| Compound | Space group | Method | Remark | Result |
|---|---|---|---|---|
| aluminum monoxycarbide (Al$_{2}$CO) | P-4m2 | LDA | - | harmonic average of the effective mass of holes over crystal directions 0.700 m_e |
| CuAl$_{4}$InO$_{8}$ | R3m | r2SCAN+D3(BJ) | doubtful | harmonic average of the effective mass of holes over crystal directions 5.410 m_e |
| In$_{3}$GaAl$_{2}$As$_{6}$ | Pmm2 | r2SCAN | - | harmonic average of the effective mass of holes over crystal directions 0.136 m_e; Hill shear modulus 36.28 GPa; isotropic Young's modulus in the Voigt–Reuss–Hill (VRH) scheme 92.01 GPa; isotropic Poisson ratio (VRH) 0.268; Vickers hardness (empirical model) 5.478 GPa |
| LiTaNb$_{2}$O$_{8}$ | Cm | PBEsol | doubtful | harmonic average of the effective mass of holes over crystal directions 3.635 m_e |
| Ca$_{2}$AgAlTe$_{4}$ | I-42m | LDA | doubtful | harmonic average of the effective mass of holes over crystal directions 1.450 m_e |
| Zn$_{5}$Se$_{2}$Te$_{3}$ | I-4m2 | r2SCAN | - | harmonic average of the effective mass of holes over crystal directions 0.259 m_e |
| K$_{2}$CdBr$_{4}$ | C2/m | PBEsol | doubtful | harmonic average of the effective mass of holes over crystal directions 1.056 m_e |
| Na$_{4}$AuI$_{2}$Cl | P2/m | PBEsol+D3 | doubtful | harmonic average of the effective mass of holes over crystal directions 0.627 m_e |
| MnCr$_{2}$Se$_{4}$ | P-1 | HISS | doubtful | harmonic average of the effective mass of holes over crystal directions 0.544 m_e; maximum site-projected spin moment 4.610 μB |
| Ga4AlAs4N | P1 | LDA | - | harmonic average of the effective mass of holes over crystal directions 0.125 m_e; energy of mixing ΔE$_{mix}$ (reference states: Ga$_{4}$AlN$_{5}$ and Ga$_{4}$AlAs$_{5}$, both in space group I-4) 81.74 meV/atom |
| Na2LiAgAu2C6 | C2 | r2SCAN | - | harmonic average of the effective mass of holes over crystal directions 1.075 m_e; ω$_{max}$(Γ) of the simulation cell 2022 cm-1; energy of mixing ΔE$_{mix}$ (reference states: Na$_{2}$LiAg$_{3}$C$_{6}$ and Na$_{2}$LiAu$_{3}$C$_{6}$, both in space group R32) -1.836 meV/atom |
| SrMg$_{5}$Te$_{6}$ | C2/m | PBEsol | - | harmonic average of the effective mass of holes over crystal directions 0.335 m_e; Hill shear modulus 27.47 GPa; isotropic Young's modulus in the Voigt–Reuss–Hill (VRH) scheme 68.74 GPa; isotropic Poisson ratio (VRH) 0.251; longitudinal sound velocity v$_{l}$ (polycrystalline) 4.102 km s⁻¹ |
| InGaS$_{2}$ | Ima2 | PBEsol | - | harmonic average of the effective mass of holes over crystal directions 0.457 m_e; ω$_{max}$(Γ) of the simulation cell 393.7 cm-1 |
| Cs2Na2CdP2 | R-3m | optB88-vdW | doubtful | harmonic average of the effective mass of holes over crystal directions 1.825 m_e |
| CsLiTe | P-6m2 | PBEsol+D3 | - | harmonic average of the effective mass of holes over crystal directions 0.813 m_e |
| Hg$_{3}$ZnS$_{3}$Te | R3m | TASK | - | harmonic average of the effective mass of holes over crystal directions 0.226 m_e |